[r²SCAN+D3(BJ)] C20Cl14N4 [P-1], pressure: 3 GPa (remark: doubtful): hole mass (harmonic mean over directions) = 3.626 m_e
[DFT-r2SCAN] C16H11N3 [P-1] (remark: doubtful): hole mass (harmonic mean over directions) = 2.826 m_e
[DFT (LDA)] scandium tantalate [P21] (remark: doubtful): hole mass (harmonic mean over directions) = 3.361 m_e
[DFT-r2SCAN] LaSn2TaO6 [Fm-3m]: hole mass (harmonic mean over directions) = 0.472 m_e, median energy of the optical transitions = 4.805 eV
[r²SCAN+D3(BJ)] C5H6N4S [P21]: hole mass (harmonic mean over directions) = 3.673 m_e
[DFT-r2SCAN] ZrSn5N8 [R-3m] (remark: doubtful): hole mass (harmonic mean over directions) = 1.235 m_e
[rSCAN] B5AlN4P2 [R3], (0001)-plane biaxial strain: +1%, cell clamped out of plane: hole mass (harmonic mean over directions) = 0.843 m_e, energy relative to the unstrained cell = 3.655 meV/atom, mean in-plane stress, positive in tension = 6.796 GPa
[SCAN+rVV10] Li2HgGeS2Se2 [Fmm2] (remark: doubtful): hole mass (harmonic mean over directions) = 1.085 m_e
[DFT-PBEsol] calcium astatide [P-3m1]: hole mass (harmonic mean over directions) = 0.604 m_e
[BLYP] Ba3As2S8 [P-3m1], biaxial ε_∥ = +1.5%, (0001) plane: hole mass (harmonic mean over directions) = 0.876 m_e
[DFT-r2SCAN] Mg2Pb3S3Se2 [Imm2], biaxial ε_∥ = -1%, (001) plane: hole mass (harmonic mean over directions) = 0.253 m_e, energy relative to the unstrained cell = 1.745 meV/atom, mean in-plane stress, positive in tension = -1.130 GPa
[r²SCAN+D3(BJ)-ATM+SOC] CH4N2Se [Pmc21] (remark: doubtful): hole mass (harmonic mean over directions) = 1.184 m_e